Computed values

With N12, we obtain for the (11-20) facet of ordered Ga₀.₅Al₀.₅Bi (R3m) (6.7 Å thick film) a density of states within about 0.2 eV of the Fermi energy of 0.161 states/eV per atom.
Calculations on copper at the iridium position in BaIr₂ (P4₃32) (site fraction 1/16) with r2SCAN+SOC yield a density of states within about 0.4 eV of the Fermi energy of 0.580 states/eV per atom.
With r2SCAN, we obtain for the (110) facet of AlMn₂Mo (Fm-3m) (6.2 Å thick film) (remark: doubtful) a work function Φ of 4.52 eV.
With PET-OMat-S (machine-learned potential), we obtain for selenium at the arsenic position (site 3 of 3) in As₃In₈P₄Sb (P3m1) (site fraction 1/9) a substitution energy of -0.41 eV.